HISS predicts that interstitial O in a non-crystalline In-Ga-Zn mixed oxide (In:Ga:Zn = 5:1:6 by moles of metal) (remark: a learned potential made the glass; not checked against measurements, and a related check on crystals missed) has a standard deviation of the (0/-2) charge transition level over sites of 0.17 eV and a standard deviation across defect sites of the 0/-2 thermodynamic transition level measured from the valence band edge of 0.16 eV.
HSE06 hybrid DFT predicts that interstitial H in amorphous In-Sn oxide (In:Sn = 9:1) (remark: a learned potential made the glass; not checked against measurements; the RPA puts such levels lower in energy) has a standard deviation over sites of the (+1/-1) transition level (only hydride configurations counted for charge -1) of 0.18 eV.
HSE06 hybrid DFT gives oxygen vacancy (V_O) in amorphous indium aluminum zinc oxide with In:Al:Zn = 3:1:2 (remark: a learned potential made the glass; not checked against measurements; the RPA puts such levels lower in energy; some of its traps are shallow in r2SCAN, and may ionise in a larger cell) a standard deviation of the (+2/0) charge transition level over sites of 0.39 eV, a SD of the (+2/0) CTL over sites, with any downhill hop taken in both charge states of 0.37 eV and an inter-site standard deviation of the ε(+2/0) transition level, same-site charge states of 0.36 eV.
DD-PBE0 gives H interstitial in an amorphous In-Al mixed oxide (In:Al = 2:1 by moles of metal) (remark: a learned potential made the glass; not checked against measurements; some of its traps are shallow in r2SCAN, and may ionise in a larger cell) a standard deviation of the (+1/-1) charge transition level over sites of 0.25 eV and a SD of the (+1/-1) CTL over sites, with any downhill hop taken in both charge states of 0.25 eV.
HSE06 (relaxed in HSE06) gives O interstitial in an amorphous Ga-Zn mixed oxide (Ga:Zn = 5:1 by moles of metal) (remark: a learned potential made the glass; not checked against measurements, and a related check on crystals missed) a standard deviation of the (0/-2) charge transition level over sites of 0.17 eV, a standard deviation of the (0/-1) charge transition level over sites of 0.34 eV, a standard deviation of the (-1/-2) charge transition level over sites of 0.18 eV, a standard deviation across defect sites of the 0/-2 thermodynamic transition level measured from the valence band edge of 0.17 eV, a standard deviation across defect sites of the 0/-1 thermodynamic transition level measured from the valence band edge of 0.34 eV and a standard deviation across defect sites of the -1/-2 thermodynamic transition level measured from the valence band edge of 0.19 eV.
HSE06 hybrid DFT predicts that hydrogen interstitial in a-SnO2 (remark: a learned potential made the glass; not checked against measurements; the RPA puts such levels lower in energy; some of its traps are shallow in r2SCAN, and may ionise in a larger cell) has a standard deviation of the (+1/-1) charge transition level over sites of 0.25 eV and a SD of the (+1/-1) CTL over sites, with any downhill hop taken in both charge states of 0.28 eV.
HISS gives O interstitial in an amorphous Ga-Zn mixed oxide (Ga:Zn = 2:1 by moles of metal) (remark: a learned potential made the glass; not checked against measurements, and a related check on crystals missed) a standard deviation of the (0/-2) charge transition level over sites of 0.21 eV and a standard deviation across defect sites of the 0/-2 thermodynamic transition level measured from the valence band edge of 0.33 eV.
r2SCAN meta-GGA gives interstitial O in a non-crystalline In-Ga-Zn mixed oxide (In:Ga:Zn = 4:1:1 by moles of metal) (remark: a learned potential made the glass; not checked against measurements, and a related check on crystals missed) a standard deviation of the (0/-2) charge transition level over sites of 0.19 eV and a standard deviation across defect sites of the 0/-2 thermodynamic transition level measured from the valence band edge of 0.20 eV.